Simulation summary

[r2SCAN] a-In–Ga–Zn–O with cation ratio In:Ga:Zn = 1:1:2, Zn atom (neighbours O at 1.91, 1.92 and 2.00 Å; H at 1.69 Å; nearest metal In at 3.02 Å; 1.69 Å from the defect) at an O vacancy holding two H (charge 0; as two H on metals; the missing O was bonded to 3 In and 1 Zn; nearest metals In at 2.1 Å, Zn at 2.3 Å, In at 2.5 Å, In at 2.6 Å and Zn at 3.4 Å) (remark: such values missed their lab check; a learned potential made the glass; includes a lasting rearrangement of the glass): ⁶⁷Zn quadrupole coupling constant (C_Q) = 33.4 MHz, EFG asymmetry parameter η = 0.67
[HSE06 on r2SCAN geometries] amorphous InGaZnO4, Zn atom (bonded to 4 O; 3.73 Å from the defect) at an O vacancy (charge 0; the missing O was bonded to 2 Ga and 1 Zn; nearest metals In at 2.1 Å, Zn at 2.1 Å, Ga at 2.2 Å, Ga at 2.9 Å and In at 3.2 Å) (remark: such values missed their lab check; a learned potential made the glass; the sign means little, as η is near 1): ⁶⁷Zn quadrupole coupling constant (C_Q) = -25.5 MHz
[HSE06 on r2SCAN geometries] a-In–Ga–Zn–O with cation ratio In:Ga:Zn = 2:1:1, Zn atom (bonded to 5 O; to 4 O without the defect; 3.45 Å from the defect) at interstitial H (charge -1; as a hydroxyl; nearest metals In at 2.7 Å, In at 2.8 Å, In at 2.9 Å, Ga at 2.9 Å and Ga at 2.9 Å) (remark: such values missed their lab check; a learned potential made the glass; metals trap two of the electrons, and in HSE06 such forms are almost never as stable as charge +1; includes a lasting rearrangement of the glass): ⁶⁷Zn quadrupole coupling constant (C_Q) = -22.6 MHz
[HSE06 on r2SCAN geometries] a-In-Zn-O (cation ratio In:Zn = 1:3), Zn atom (neighbours O at 1.83, 1.84 and 2.00 Å; nearest metal Zn at 2.94 Å; 2.37 Å from the defect) at an O vacancy (charge +2; the missing O was bonded to 4 Zn; nearest metals Zn at 2.4 Å, Zn at 2.5 Å, Zn at 2.6 Å, Zn at 2.6 Å and Zn at 3.3 Å) (remark: such values missed their lab check; a learned potential made the glass; includes a lasting rearrangement of the glass): ⁶⁷Zn quadrupole coupling constant (C_Q) = 53.8 MHz, EFG asymmetry parameter η = 0.74